elementary step CHCHCHCH(C)O* + O* → CHCCHCH(C)O* + OH* on Mo(111); RPBE//rev-vdW-DF2 (remark: not checked against measurements); reaction energy with each species adsorbed separately 0.50 eV
surface step CH3C(C)CCH2(ads) → CH3CC(ads) + CH2C(ads) on CsCl-structured RuSi(110) with mixed Ru/Si termination; rev-vdW-DF2 (remark: not checked against measurements); reaction energy with each species adsorbed separately 0.49 eV
Si36O75H6 model of amorphous SiO2 with a 1:6 OH-to-Si ratio, reaction Si-O + H2 → Si-H + H-O of one molecule with one Si-O bond, for one 1.63 Å Si–O bond chosen for its low-energy transition state, attacked Si coordinated by 4 O, leaving O by 2 Si, Si–O–Si angle 138°; rev-vdW-DF2 on r2SCAN+rVV10 geometries (remark: the same calculation in r2SCAN+rVV10 missed its lab check on reaction energies; the glass is a bond-switching model); energy of reaction from the separated gas molecule and glass, negative when energetically favored 0.82 eV
MoOI* → MoI* + O* on the Si-terminated tetragonal MoSi2(112) surface; optB88-vdW//rev-vdW-DF2 (remark: this method puts whole depositions too far uphill); reaction energy with each species adsorbed separately -0.05 eV
CH3CH(ads) → CH3(ads) + CH(ads) on mixed-terminated (N/Ti) TiN(100); rev-vdW-DF2 (remark: not checked against measurements); reaction energy with each species adsorbed separately 0.65 eV
SiO2 (amorphous), reaction Si-O + NH3 → Si-NH2 + H-O of one molecule with one Si-O bond, average of 3 typical bonds; r2SCAN+rVV10 (remark: this method missed its lab check on reaction energies; a learned potential made the glass); energy of reaction from the separated gas molecule and glass, negative when energetically favored 0.97 eV
the reaction SiCl3I* → SiCl3* + I* on Si-terminated C54-TiSi2(111); optB88-vdW//rev-vdW-DF2 (remark: not checked against measurements); reaction energy with each species adsorbed separately -1.03 eV
cyclo[C(CHC)CHCHCHCHCH](ads) + O(ads) → cyclo[C(CHC)CHCCHCHCH](ads) + OH(ads) on Ru(0001); r2SCAN+rVV10//rev-vdW-DF2 (remark: not checked against measurements); reaction energy with each species adsorbed separately 1.09 eV
reaction Ir(acac)(CO)2* + O* → Ir(CO)2* + CH3C(O)2CHC(CH3)O* on Ir(211), acac: acetylacetonate; optB88-vdW//rev-vdW-DF2 (remark: this method puts whole depositions too far uphill); reaction energy with each species adsorbed separately 0.56 eV
clean (10-10) facet of wurtzite-phase ZnO, reaction HfCl3* → HfCl2* + Cl* (further dissociation; following HfCl4 → HfCl3* + Cl*; the grafted Hf is bonded to three O of the surface), surface cell area 1.34 nm²; HSE06-D3(BJ)//r2SCAN+rVV10 (remark: not checked against measurements); reaction energy ΔE -0.47 eV; reaction energy into the product at the optimal site identified -1.89 eV
amorphous Al2O3 with 7.2 OH per nm², reaction Hf(MeCp)2Me2 → Hf(MeCp)2Me* + Me* (Hf(MeCp)2Me2 = dimethylbis(methylcyclopentadienyl)hafnium), 2.22 nm² cell; HSE06-D3(BJ)//r2SCAN+rVV10 (remark: not checked against measurements; one patch of a glass that a learned potential made; the slab has a lower form); ΔE_rxn (separated reactants → adsorbed products, surface annealed) -0.55 eV
otherwise clean Si (001)-2×1 surface with +1.5% in-plane lattice strain, reaction SiH2Cl* → SiH2* + Cl* (decomposition of an adsorbed fragment; the group's Cl moves to a surface Si atom that is three or more bonds from its site, and its Si atom bonds to a surface Si atom that is two bonds from its site) at the two atoms of one dimer (Si-SiH2Cl and Si-Cl), surface cell area 2.44 nm²; RPBE//r2SCAN+rVV10 (remark: not checked against measurements; a bare dimer is flat rather than buckled in some state; on this stretched face a flat dimer may be lower); reaction energy into the product at the optimal site identified -0.70 eV
loss of one Cl atom from adsorbed SiCl2CH2CHCH2 to the surface, forming SiClCH2CHCH2* and Cl*, on Si-terminated NiSi2(111); optB88-vdW//rev-vdW-DF2 (remark: not checked against measurements); reaction energy with each species adsorbed separately -0.07 eV
the reaction Al(acac)I* → AlI* + acac* on Al/Ni-terminated NiAl(110), acac: acetylacetonate; rev-vdW-DF2 (remark: this method puts whole depositions too far uphill); reaction energy with each species adsorbed separately 1.07 eV
the reaction Mo((CH3)3CN)2(N(CH3)2)2(NH3)* → Mo((CH3)3CN)2(HN(CH3)2)(N(CH3)2)(NH2)* on Mo/N-terminated β-Mo2N(001); rev-vdW-DF2 (remark: this method puts whole depositions too far uphill; the program warned about an electronic state); reaction energy with each species adsorbed separately 0.08 eV
reaction Rh(acac)(cod)* → Rh(cyclo[CH2CH2CHCHCH2CHCHCH])(acac)* + H* on Rh(211), acac: acetylacetonate, cod: 1,5-cyclooctadiene; rev-vdW-DF2 (remark: this method puts whole depositions too far uphill); reaction energy with each species adsorbed separately -1.34 eV